Calculated properties

rhombohedral CaIn4S8Sn (R3m, no. 160) / r²SCAN+rVV10 / highest phonon frequency 369 cm-1 / mean phonon frequency 173 cm-1 / Debye temperature of the mean phonon frequency 332 K / widest phonon gap 19 cm-1 / zero point energy 32.2 meV/atom / isochoric specific heat at 298 K 0.372 J/(g K)
cubic B7BrCu3O13 boracite / r²SCAN / highest phonon frequency 1277 cm-1 / mean phonon frequency 608 cm-1 / Debye temperature of the mean phonon frequency 1167 K / widest phonon gap 15 cm-1 / zero point energy 113.1 meV/atom / isochoric specific heat at 298 K 0.589 J/(g K)
YSnTe3 (C2/m) / r²SCAN+rVV10 (remark: has imaginary modes; may be too low, without LO-TO splitting) / highest phonon frequency 183 cm-1
YIr3B2 (P6/mmm) / r²SCAN / highest phonon frequency 726 cm-1 / mean phonon frequency 241 cm-1 / Debye temperature of the mean phonon frequency 461 K / widest phonon gap 0 cm-1 / zero point energy 44.7 meV/atom / isochoric specific heat at 298 K 0.188 J/(g K)
hexagonal CrN3Sr3 (P63/m, no. 176) / r²SCAN (remark: may be too low, without LO-TO splitting) / highest phonon frequency 851 cm-1
rhombohedral Hg5SSe4 (R3m, no. 160) / r²SCAN+rVV10 (remark: may be too low, without LO-TO splitting) / highest phonon frequency 257 cm-1
rhombohedral Co3NiO8 (R-3m, no. 166) / r²SCAN+U+rVV10 / highest phonon frequency 711 cm-1 / highest longitudinal phonon frequency at gamma 711 cm-1 / mean phonon frequency 462 cm-1 / Debye temperature of the mean phonon frequency 886 K / widest phonon gap 0 cm-1 / zero point energy 85.9 meV/atom
monoclinic BaCaF7Fe (P2/c, no. 13) / r²SCAN+U / highest phonon frequency 594 cm-1 / mean phonon frequency 251 cm-1 / Debye temperature of the mean phonon frequency 481 K / widest phonon gap 31 cm-1 / zero point energy 46.6 meV/atom / isochoric specific heat at 298 K 0.590 J/(g K)
orthorhombic Ba4SeTe3 (Cmmm, no. 65) / r²SCAN+rVV10 / highest phonon frequency 150 cm-1 / highest longitudinal phonon frequency at gamma 150 cm-1 / mean phonon frequency 85 cm-1 / Debye temperature of the mean phonon frequency 163 K / widest phonon gap 0 cm-1 / zero point energy 15.8 meV/atom
pyrochlore O7Pt2Y2 / r²SCAN / highest phonon frequency 700 cm-1 / mean phonon frequency 378 cm-1 / Debye temperature of the mean phonon frequency 725 K / widest phonon gap 19 cm-1 / zero point energy 70.3 meV/atom / isochoric specific heat at 298 K 0.300 J/(g K)
monoclinic Ca3O6Ru (P21/c, no. 14) / r²SCAN (remark: may be too low, without LO-TO splitting) / highest phonon frequency 723 cm-1
orthorhombic silicon monotelluride (Cmc21, no. 36) / r²SCAN+rVV10 / highest phonon frequency 510 cm-1 / highest longitudinal phonon frequency at gamma 510 cm-1 / mean phonon frequency 209 cm-1 / Debye temperature of the mean phonon frequency 400 K / widest phonon gap 41 cm-1 / zero point energy 38.8 meV/atom
monoclinic Ag2F6Fe (C2/m, no. 12) / r²SCAN+U (remark: has imaginary modes; may be too low, without LO-TO splitting) / highest phonon frequency 505 cm-1
orthorhombic Ga4O7Sr (Pmn21, no. 31) / r²SCAN / highest phonon frequency 792 cm-1 / highest longitudinal phonon frequency at gamma 792 cm-1 / mean phonon frequency 361 cm-1 / Debye temperature of the mean phonon frequency 693 K / widest phonon gap 96 cm-1 / zero point energy 67.2 meV/atom
monoclinic F4In (C2/m, no. 12) / r²SCAN+rVV10 / highest phonon frequency 993 cm-1 / mean phonon frequency 270 cm-1 / Debye temperature of the mean phonon frequency 518 K / widest phonon gap 482 cm-1 / zero point energy 50.3 meV/atom / isochoric specific heat at 298 K 0.549 J/(g K)
HgB4O7 (Pmn21) / r²SCAN / highest phonon frequency 1310 cm-1 / highest longitudinal phonon frequency at gamma 1310 cm-1 / mean phonon frequency 636 cm-1 / Debye temperature of the mean phonon frequency 1221 K / widest phonon gap 0 cm-1 / zero point energy 118.3 meV/atom